Simulation summary

α-AlF3(01-12) with one added AlF3 unit, reaction Al* + 3 F* + 2 pyridine(g) → AlF3(py)2(g) (py = pyridine) at the added Al atom (originally bonded to 5 F), 1.92 nm² cell by RPBE//r2SCAN+rVV10 (remark: not checked against measurements) => total reaction energy per atom removed -0.12 eV
fluorinated ($\bar{1}$11)-oriented slab of monoclinic HfO$_{2}$ with 18.3 × 10¹⁴ fluorine atoms per cm², reaction Hf* + 4 F* + NH3(g) → Hf vacancy + HfF3(NH2)(g) + HF(g) at a top Hf atom (originally bonded to already come out onto the surface, 6.3 Å from its site, and has 6 F), rebuilt surface, 1.31 nm² simulation cell by RPBE//r2SCAN+rVV10 (remark: r2SCAN+rVV10 missed its lab check on which materials etch; the surface has many rebuilt forms, and lower ones may exist; the surface is metastable, as it has a lower form) => total reaction energy per atom removed 2.23 eV